Simulation summary

At the r²SCAN+D3(BJ)-ATM level, ordered Mg0.5Cd0.5S0.75Se0.25 (Cm, monoclinic) shows an energy of formation of -1.2 eV/atom.
According to DFT (r2SCAN), N(O) (2-fold site) in BaFe2B2O7 (R32, rhombohedral) (sublattice concentration 1/28) (remark: not the ground state; doubtful) has a substitution energy of 4.6 eV.
According to DFT (LDA), a sheet of TiSSe (remark: doubtful) has a work function of 5.6 eV.
According to MGGAC, the (110) surface of Ca2YAg (P4mm) (5.2 Å film) has a work function of 2.9 eV.
At the r²SCAN+D3(BJ) level, Rb(i) (q = 0) in RbTaSBr4 (C2, monoclinic) (28 atoms per supercell) shows a largest shift of a host atom of 1.556 Å.
At the hybrid DFT (HSE06) level, the (11-20) surface of Hf4C2AsTe (P-6m2) (5.1 Å film) shows a calculated band gap of 0.0 eV.
According to r²SCAN+rVV10, Mg4Pd5Au4 (C2/m, monoclinic) (remark: doubtful: it includes the strain energy of another functional's geometry) has an energy of formation of -0.5 eV/atom.
At the DFT (PBEsol) level, a neutral Ir-on-Al antisite in Ir3InAl2 (P4/mmm) (24-atom cell) shows a density of states within about 0.4 eV of the Fermi level of 0.380 states/eV per atom.
At the r²SCAN+SOC level, vanadium replacing tin in IrSn (P-3m1, trigonal) (sublattice concentration 1/18) shows a substitution energy of 0.6 eV.
At the r²SCAN+D3(BJ) level, a sheet of WMo2Se4Te2 (Cm) (2 layers) shows a mean distance to the nearest neighbour of 2.569 Å, a height between the outermost atoms of 10.30 Å and a mean spacing of the layers of 6.759 Å.
At the DFT (LDA) level, the (0 1 0) face of RbK2SnSb3 (Cm, monoclinic) (4.3 Å slab) (remark: doubtful: it includes the strain energy of another functional's geometry) shows a surface energy of 0.4 J/m2.
According to BEEF-vdW, the (100) surface of Fe4Pt3Pd2 (C2/m) (8.0 Å film) has a net moment of 1.6 μB/atom.
According to BEEF-vdW, a (11-20)-cut slab of SrCaRhGa (≈11-Å-thick layer with the outermost Ga substituted by Sn, indices in the ordered crystal's lattice basis) has a calculated band gap of 0.0 eV.
According to DFT (r2SCAN), MnRh3Ga2 (P-3m1) has a density of states within about 0.4 eV of the Fermi level of 0.257 states/eV per atom, a spin polarisation near the Fermi level of 25.11 % and a largest spin moment on one atom of 3.909 μB.
At the DFT (LDA) level, LaCo2GeN (Cmcm, orthorhombic) shows a density of states within about 0.4 eV of the Fermi level of 0.905 states/eV per atom, a spin polarisation near the Fermi level of -1.06 % and a largest spin moment on one atom of 0.409 μB.
At the DFT (PBEsol) level, Hf2GaN (P63/mmc) shows an elastic constant C33 of 269.5 GPa, an elastic constant C44 of 122.8 GPa, a Poisson's ratio (Hill average) of 0.242, a longitudinal speed of sound in a polycrystal of 5.087 km/s, a transverse speed of sound in a polycrystal of 2.970 km/s and an elastic Debye temperature of 396.5 K.
At the DFT (PBEsol) level, the (010) surface of Zn3SSe2 (Cc) (17.6 Å film) shows an electron affinity of 4.0 eV.
At the DFT (PBEsol) level, RuIr3Pt2Ni2Si8 (Cm, monoclinic) shows an energy of formation of -0.6 eV/atom.
According to PET-OMAD-S (machine-learned potential), Ba5Mg4In4 (C2/m, monoclinic) (remark: without LO-TO splitting) has a top optical phonon of 207 cm-1.
At the MS-B86bl level, the (1 0 1) face of RhPd5 (P4/mmm, tetragonal) (10.6 Å slab) shows a calculated band gap of 0.0 eV.
According to r²SCAN+rVV10, Hg(In) (next to 4 As) in In2Al5P2As5 (Cm, monoclinic) (sublattice concentration 1/6) has a calculated widest gap near the Fermi level of 1.125 eV and a calculated gap between filled and empty levels of 0.000 eV.
At the vdW-DF3-opt1 level, Pb(Pt) in Pt2Al3 (P-3m1, trigonal) (sublattice concentration 1/18) (remark: doubtful) shows a substitution energy of 4.6 eV.
According to hybrid DFT (HSE06), Va(Ag) (q = 0) (14-fold site) in BaAg6P2 (P4/mmm, tetragonal) (36-atom cell, chemical potentials of the pure elements) (remark: doubtful: it includes the strain energy of another functional's geometry) has a defect formation energy of 1.0 eV.
According to PBEsol+DMFT, FePd2Cu (P4/mmm, tetragonal) has a largest lasting moment of a d shell in the paramagnet of 2.820 μB and a largest instantaneous moment of a d shell of 2.952 μB.